First-principles data

formula, space group, functional, valence-band separation Ev1 − Ev2 [eV]
orthorhombic La₃AsO₇, "Cmcm, orthorhombic", r²SCAN, 0.04
monoclinic MoNa₃N₃, "Cc, monoclinic", r²SCAN, 0.02